CrAg$_3$S$_4$ [P$\bar{4}$3m, cubic]
functional: TASK
density of states within about 0.2 eV of the Fermi level: 0.510 states/eV per atom
spin polarisation near the Fermi level: 62.27 %
largest spin moment on one atom: 2.305 μB

Cs$_2$PbBrI$_3$ [Immm, orthorhombic]
functional: DFT-PBEsol
volume: 49.3 Å³/atom

Ba3PbSn2O9 [P-3m1]
functional: DFT-PBEsol
elastic constant C33: 242.8 GPa
elastic constant C44: 88.70 GPa
Poisson's ratio (Hill average): 0.243
longitudinal speed of sound in a polycrystal: 5.735 km/s
transverse speed of sound in a polycrystal: 3.341 km/s
elastic Debye temperature: 452.1 K

Cd$_4$Zn$_3$S$_5$Te$_2$ [R3m, rhombohedral], under biaxial strain of +0.5% in the (0001) plane
functional: hybrid DFT (HSE06)
calculated smallest direct gap: 0.533 eV
energy relative to the unstrained cell: 0.387 meV/atom
mean in-plane stress, positive in tension: 0.477 GPa

SrCu$_2$Cd [R$\bar{3}$m, rhombohedral]
functional: DFT-PBEsol
bulk modulus: 51 GPa

VSi$_2$ (vanadium disilicide) [Fddd, orthorhombic], under biaxial strain of -1% in the (100) plane
functional: hybrid DFT (HSE06)
density of states within about 0.2 eV of the Fermi level: 0.264 states/eV per atom
energy relative to the unstrained cell: 3.687 meV/atom
mean in-plane stress, positive in tension: -4.848 GPa

HfRuAl$_2$ [F$\bar{4}$3m, cubic]
functional: PET-MAD-S 1.6 (machine-learned potential)
lowest optical phonon at the zone centre (negative if imaginary): 123.9 cm⁻¹

Ti$_2$Co$_2$Ag [Immm, orthorhombic]
functional: DFT-PBEsol
formation energy: -0.12 eV/atom